Simulation summary

Crystal  Case  Method  Remark  Result
amorphous Al$_{2}$O$_{3}$ with 7.2 OH/nm²  reaction [C6H4N3]* + MoCl5 → Cl* + [C6H4N3]MoCl4 at a full inhibitor layer of benzotriazole (bound by benzotriazole + OH* → C6H4N3* + H2O; 3.6 per nm²), slab cell with a surface area of 1.11 nm²  rev-vdW-DF2//r2SCAN+rVV10  not checked against measurements; one patch of a glass that a learned potential made; the slab has a lower form  reaction energy (from the separated reactants to the separated products) 0.62 eV
RhCl(PF$_{3}$)* → RhCl* + PF$_{3}$* on CO-precovered Rh(111) (4.0 CO/nm²)  lateral cell area: 1.01 nm²  rev-vdW-DF2  this method puts whole depositions too far uphill  reaction energy (each species adsorbed separately) -0.06 eV
reaction Ir(hfac)* + H* → Ir* + Hhfac* on Ir(211)  Hhfac: hexafluoroacetylacetone (enol), hfac: hexafluoroacetylacetonate  rev-vdW-DF2  this method puts whole depositions too far uphill  reaction energy (each species adsorbed separately) 0.42 eV
reaction Mo((CH3)3CN)2(N(CH3)2)2* → Mo((CH3)3CN)2(CH3NCH2)(N(CH3)2)* + H* on Mo(110) precovered with 24.0 B per nm²  lateral cell area: 1.75 nm²  RPBE//rev-vdW-DF2  this method puts whole depositions too far uphill; the search may have missed a lower arrangement of the layer  reaction energy (each species adsorbed separately) 0.68 eV
bare W(110) slab  reaction HfCp(NMe2)3 → C11H22HfN3* + H* (by C-H scission; HfCp(NMe2)3 = (cyclopentadienyl)tris(dimethylamido)hafnium) at a full inhibitor layer of benzaldehyde (bound by benzaldehyde → C7H5O* + ½ H2; 2.0 per nm²), less one molecule per cell,, slab cell with a surface area of 1.48 nm²  rev-vdW-DF2//r2SCAN+rVV10  not checked against measurements  reaction energy (from the separated reactants to the adsorbed products) -2.49 eV
RuAl(110) with a terrace F coverage of 4.0 nm⁻²  etch step *AlF + *F → AlF2(g) (the Al is an adatom, and takes F from the terrace), A = 1.00 nm² per surface cell  r2SCAN+rVV10  not checked against measurements; its electronic state is in doubt; r2SCAN+rVV10's magnetism here may be an artefact  reaction energy (to the adsorbed products, before desorption) -0.44 eV
amorphous SiO$_{2}$ with 4.1 OH/nm²  reaction [C4H10O2Si]H* + Ru(EtCp)2 → [C4H10O2Si]Ru(EtCp)* + EtCpH (Ru(EtCp)2 = bis(ethylcyclopentadienyl)ruthenium) at a full inhibitor layer of butyltrihydroxysilane (bound by Si(nBu)(OH)3 + H* → SiC4H11O2* + H2O; 2.8 per nm²), less one molecule per cell,, slab cell with a surface area of 1.45 nm²  optB88-vdW//r2SCAN+rVV10  not checked against measurements; one patch of a glass that a learned potential made; the slab has a lower form  reaction energy (from the separated reactants to the adsorbed products) -0.32 eV
amorphous HfO2  reaction Hf-O + H2 → Hf-H + H-O of one molecule with one Hf-O bond, at one 2.35 Å bond picked for a low transition state, with the attacked Hf bonded to 6 O, and the leaving O to 3 Hf at angles of 101° and 139° to the bond  r2SCAN on r2SCAN+rVV10 geometries  the same calculation in r2SCAN+rVV10 missed its lab check on reaction energies; a learned potential made the glass; other bonds change too; the search is unsure in glasses with a metal  reaction energy (from the free gas and the empty glass, negative if favourable) 0.52 eV
the reaction Ru(cymene)(tmm)* → Ru(cyclo[C(CH(CH3)2)CHCHC(CH2)CHCH])(tmm)* + H* on Ru(0001)  cymene: p-cymene, tmm: trimethylenemethane  optB88-vdW//rev-vdW-DF2  this method puts whole depositions too far uphill  reaction energy (each species adsorbed separately) -2.93 eV
SiH transfer from adsorbed cyclo[CH(SiH)CHCHCHCH] to the Si-terminated (011) surface of MnP-type RhSi (indexed with b < a < c) to leave adsorbed Cp  -  optB88-vdW//rev-vdW-DF2  not checked against measurements  reaction energy (each species adsorbed separately) 0.46 eV
Si(111), with one H on each top Si atom  etch step (*Si)SiCl3 + HCl(g) → *SiH + SiCl4(g) (HCl breaking the last Si-Si back bond; once the site has reacted with 2 HCl), 1.15 nm² cell  rev-vdW-DF2//r2SCAN+rVV10  not checked against measurements; other bonds change too  reaction energy (from the separated reactants to the adsorbed products, before desorption) -0.77 eV
otherwise clean Ge(001)-2×1, with its top layer of Si  reaction Cl* + H* → HCl(g) (recombinative desorption) at neighbouring atoms of two dimers in one row (Si-Cl and Si-H), 2.56 nm² cell  HSE06-D3(BJ)//r2SCAN+rVV10  not checked against measurements; a state with two lone dangling bonds may have a lower, spin-polarized form  reaction energy (to the separated products) 2.67 eV; reaction energy (to the adsorbed products, before desorption) 2.27 eV; desorption energy of the gaseous product 0.40 eV
TiN (100), bare  reaction SiH3(nBu) → SiH2(nBu)* + H* (SiH3(nBu) = butylsilane), slab cell with a surface area of 1.16 nm²  optB88-vdW//r2SCAN+rVV10  not checked against measurements  reaction energy (from the separated reactants to the adsorbed products) -0.51 eV
reaction Al(CH3CH(CH2)CH3)2* → Al(CH3CH(CH2)CH3)* + CH3CH(CH2)CH3* on Al-terminated Al3Ta(110)  -  optB88-vdW//rev-vdW-DF2  this method puts whole depositions too far uphill  reaction energy (each species adsorbed separately) 0.22 eV
CF$_{3}$C(O)CC(O)CF(O)O* → CF$_{3}$C(O)CCO* + OCFO* on Cu(111)  -  r2SCAN+rVV10//rev-vdW-DF2  not checked against measurements  reaction energy (each species adsorbed separately) -1.02 eV
the reaction HCl* → Cl* + H* on Si-terminated tetragonal MoSi2(112) precovered with 3.2 Cl per nm²  1.24 nm² cell  r2SCAN+rVV10//rev-vdW-DF2  not checked against measurements  reaction energy (each species adsorbed separately) -1.19 eV